formula & space group & theory & remark & result \\
\hline
Co8MoNbTa2 & P3m1 & PET-OMat-S (machine-learned potential) & - & bulk modulus K 206 GPa \\
GeSc2SeTe3 & Imm2 & HSE06 & - & calculated smallest direct gap 1.023 eV \\
Ge2SbAsS5 & P3m1 & LDA & - & me* 0.44 m₀ \\
PbLa3 & Pm-3m & r²SCAN & doubtful & mean carrier speed at the Fermi energy 3.211 10⁵ m/s \\